Computed values

Within DFT-LDA, the (110) ZrTi2Fe3 surface [P4/mmm, No. 123] (film 8.4 angstroms in thickness) is found to have a density of states within about 0.2 eV of the Fermi energy of 1.075 states/eV per atom and a maximum local spin moment of 0.000 μB.
Within HSE, the (10-11) AlB2-type chromium diboride surface (film 5.8 angstroms in thickness) is found to have a density of states within about 0.2 eV of the Fermi energy of 0.132 states/eV per atom, a spin polarisation of the electronic states near the Fermi level of 18.33 % and a maximum local spin moment of 1.747 μB.